formula & space group & functional & remark & result \\
\hline
In2Ir3Mg & P4/mmm, no. 123 & r2SCAN meta-GGA & - & Vzz at the Mg nucleus 0.32 ×10²¹ V/m²; ηQ(Mg) 0.00; absolute value of the nuclear quadrupole coupling constant of magnesium 1.52 MHz; frequency of the uppermost Mg NQR line 0.457 MHz; Vzz at the In nucleus -1.00 ×10²¹ V/m²; ηQ(In) 0.00 \\
BaF6Sr2 & I4/mmm, no. 139 & r2SCAN meta-GGA & - & electron eff. mass (ab plane) 0.56 m0; electron effective mass along c 0.76 m0 \\
BiCuOSe & P4/nmm, no. 129 & r2SCAN meta-GGA & - & Vzz at the Bi nucleus -9.43 ×10²¹ V/m²; ηQ(Bi) 0.00; absolute value of the nuclear quadrupole coupling constant of bismuth 96.3 MHz; frequency of the uppermost Bi NQR line 16.0 MHz; Vzz at the Cu nucleus -0.87 ×10²¹ V/m²; ηQ(Cu) 0.00 \\
AlBa3In2 & P2_1/c, no. 14 & r2SCAN meta-GGA & - & 3p orbital population per Al atom (occupied states) 2.8; mean energy of the filled aluminum 3p states measured from the Fermi level -1.50 eV \\
CrSe6Tb3 & Pnnm, no. 58 & r2SCAN meta-GGA & - & 5d orbital population per Tb atom (occupied states) 1.9; 3d orbital population per Cr atom (occupied states) 4.7; occupied Cr 3d band centre relative to the VBM -2.27 eV; 4p orbital population per Se atom (occupied states) 4.6; occupied Se 4p band centre relative to the VBM -2.75 eV \\
Ca2GaGe4Ir3 & P-4m2, no. 115 & HSE06 hybrid DFT & - & computed VBM–CBM gap 0.00 eV \\
KZnInCl4 & P21/m & r2SCAN+rVV10 & - & minimum zinc–chlorine bond distance d_min 2.23 Å; minimum potassium–chlorine bond distance d_min 3.09 Å; minimum indium–chlorine bond distance d_min 3.10 Å \\
C12H12CuN10O6 & P-1 & r2SCAN+rVV10 shifted to the HSE06 gap & - & refractive index at 589 nm in a direction 29° from the a axis 1.69; n (λ = 589 nm, E at 38° to c) 1.76; refractive index at 589 nm for light polarized at 47° to b 1.86 \\
B4CrTi & P6/mmm, no. 191 & r2SCAN meta-GGA & - & PDOS(EF) of titanium 3d orbitals per eV per atom of Ti 0.40; PDOS(EF) of chromium 3d orbitals per eV per atom of Cr 0.94; PDOS(EF) of boron 2p orbitals per eV per atom of B 0.086 \\
Ni2PdPt & Cmmm & r2SCAN meta-GGA & - & unscreened Drude ħω_p 6.09 eV; smallest principal value of unscreened ħω_p 5.63 eV; −ε′/ε″ (633 nm) 0.70; total solar absorptance of an opaque surface 27 %; visible transmittance T_vis at a film thickness of 10 nm 21 %; energy width ΔE of the hyperbolic window 0.00 eV \\
AgLaMgTe3 & P2_1/m, no. 11 & r2SCAN+rVV10 & - & second-order elastic constant C46 -0.7 GPa \\
Cl2O8Se2Sr2 & C2/m, no. 12 & r2SCAN meta-GGA & - & avg. Bader vol. (Sr) 18.8 Å^3; avg. Bader vol. (Se) 8.3 Å^3; avg. Bader vol. (Cl) 31.2 Å^3; avg. Bader vol. (O) 18.7 Å^3 \\
MnO2Se2Y2 & P-4m2, no. 115 & HSE06 hybrid DFT & - & computed minimum direct band gap 3.28 eV \\
BHK2O3 & Pnma, no. 62 & r2SCAN meta-GGA & - & energy above hull (E_hull) 0.0 meV per atom; atomisation energy per atom 4.72 eV/atom; theoretical density 2.31 g/cm^3 \\
Pt5SiZn2 & Pbam, no. 55 & r2SCAN meta-GGA & - & formation energy from the elements -0.61 eV/atom \\
CoLa2Mg2 & P4/mmm, no. 123 & r2SCAN meta-GGA & metallic, and in good metals electrons carry most of the heat & K/G 1.98; longitudinal sound velocity 3.96 km/s; shear wave velocity 2.18 km/s; mean sound speed 2.43 km/s; Debye characteristic temperature 237 K; minimum lattice thermal conductivity 0.50 W/m·K \\
C14H11N3O5 & P-1, no. 2 & r2SCAN+rVV10 & - & ΔE(VB1–VB2) 0.03 eV \\
Cs2UO2Cl4 & C2/m & r2SCAN+rVV10 & - & absolute value of the nuclear quadrupole coupling constant of chlorine 11.3 MHz; frequency of the uppermost Cl NQR line 6.23 MHz \\
Br6NpTl2 & P-31m, no. 162 & r2SCAN+rVV10 & - & hole effective mass mh* in the (001) plane 0.68 m0; hole effective mass along [001] 2.2 m0 \\
TlNiTeO6 & P42nm & r2SCAN+U & - & mean atomic volume 11.9 Å³/atom \\
InLa12Ru6 & Im-3, no. 204 & r2SCAN meta-GGA & - & absolute value of the nuclear quadrupole coupling constant of ruthenium 78.7 MHz; frequency of the uppermost Ru NQR line 21.7 MHz; Vzz at the In nucleus 0.00 ×10²¹ V/m² \\
Cl6Cs2PbZn & Fm-3m, no. 225 & r2SCAN+rVV10 & - & electron effective mass m* 0.36 m0 \\
Ga2Pd3Pt2 & C2/m, no. 12 & r2SCAN meta-GGA & - & spectral reflectance R(λ) at 450 nm 55 %; spectral reflectance R(λ) at 550 nm 60 %; spectral reflectance R(λ) at 633 nm 61 %; spectral reflectance R(λ) at 650 nm 61 % \\
HfZr5Si4 & P4/m & r2SCAN meta-GGA & - & interband imaginary permittivity ε″ at 0.5 eV 59; interband imaginary permittivity ε″ at 0.75 eV 36; interband imaginary permittivity ε″ at 1 eV 24; interband imaginary permittivity ε″ at 1.25 eV 19; interband imaginary permittivity ε″ at 1.5 eV 20; interband imaginary permittivity ε″ at 2 eV 19 \\
Ba5P5I3 & C2/m & r2SCAN+rVV10 & - & L* (CIELAB colour) 53; redness (a*) 2; CIELAB b* (+ yellow, − blue) -6; C* value in CIELAB color space 6 \\
BaSrZnGa & F-43m & r2SCAN meta-GGA & - & plasma frequency 4.34 eV; √⟨v_F²⟩ 5.01 ×10⁵ m/s; product of electrical resistivity ρ and carrier mean free path λ 15.5 ×10⁻¹⁶ Ω m² \\
Al2CuTi & P4/mmm, no. 123 & r2SCAN meta-GGA & - & 3d orbital population per Ti atom (occupied states) 3.1; mean energy of the filled titanium 3d states measured from the Fermi level -1.50 eV; 3d orbital population per Cu atom (occupied states) 9.7; mean energy of the filled copper 3d states measured from the Fermi level -4.30 eV; 3p orbital population per Al atom (occupied states) 2.5; mean energy of the filled aluminum 3p states measured from the Fermi level -3.92 eV \\
Na2NiO4Tl & P2/m, no. 10 & r2SCAN+U & - & minimum nickel–oxygen bond distance d_min 1.91 Å; minimum thallium–oxygen bond distance d_min 2.20 Å; minimum sodium–oxygen bond distance d_min 2.31 Å \\
AlNiRuSc & F-43m, no. 216 & r2SCAN meta-GGA & - & volume-specific absorption cross-section σ_abs/V of a small sphere in H₂O (400–700 nm) 16 μm²/μm³; volume-specific absorption cross-section σ_abs/V of a small sphere in H₂O (700–1350 nm) 6.7 μm²/μm³ \\
Al3Pd2Sc2 & C2/m, no. 12 & r2SCAN meta-GGA & - & electronic density of states at the Fermi level N(EF) 0.60 per eV per atom \\
GaSiTe4 & I-4, no. 82 & r2SCAN+rVV10 & - & unscreened Drude ħω_p 2.70 eV; smallest principal value of unscreened ħω_p 2.59 eV; first (lowest) plasmon energy 16.41 eV; total solar absorptance of an opaque surface 68 %; visible transmittance T_vis at a film thickness of 10 nm 59 %; energy width ΔE of the hyperbolic window 0.00 eV \\
InO6Ru2 & P-3m1, no. 164 & r2SCAN meta-GGA & - & PDOS(EF) of indium 5s orbitals per eV per atom of In 0.007; PDOS(EF) of indium 5p orbitals per eV per atom of In 0.019; PDOS(EF) of ruthenium 4d orbitals per eV per atom of Ru 0.87; PDOS(EF) of oxygen 2p orbitals per eV per atom of O 0.16 \\